Calculated properties

At the DFT (PBEsol) level, a N substitutional on O (N_O) in pyrite IrO2 (1 in 16) shows a density of states within about 0.4 eV of the Fermi energy of 0.544 states/eV per atom. At the r2SCAN+rVV10 level, a neutral native Ni interstitial (Ni_i) in Y2Ir3NiAl4 in P-4m2, #115 (30-atom cell) shows a density of states within about 0.4 eV of the Fermi energy of 0.499 states/eV per atom. At the optB86b-vdW level, Li8Pb3 in C2/m shows a density of states within about 0.4 eV of the Fermi energy of 0.234 states/eV per atom. At the DFT (PBEsol) level, a neutral native In interstitial (In_i) in Ti5In3 in Cmmm, #65 (32-atom cell) shows a density of states within about 0.4 eV of the Fermi energy of 1.128 states/eV per atom. At the HSE06 hybrid DFT level, a neutral Mo vacancy in Ti2MoAl5 in P4/mmm (32-atom cell) shows a density of states within about 0.4 eV of the Fermi energy of 0.376 states/eV per atom. According to rVV10, a neutral vacancy on the Se sublattice (V_Se) (site 4 of 7) in Pt4SSe7 in P3m1, #156 (36-atom cell) has a density of states within about 0.4 eV of the Fermi energy of 0.301 states/eV per atom. At the OFR2 level, Ti3CrN4 in Pmmm, #47 shows a density of states within about 0.4 eV of the Fermi energy of 0.441 states/eV per atom, a spin polarization P close to the Fermi level of 4.66 % and a maximum local spin moment of 2.267 μB. At the r2SCAN meta-GGA level, Co3Ni in P-6m2, #187 shows a density of states within about 0.4 eV of the Fermi energy of 0.789 states/eV per atom, a spin polarization P close to the Fermi level of -67.65 % and a maximum local spin moment of 1.806 μB.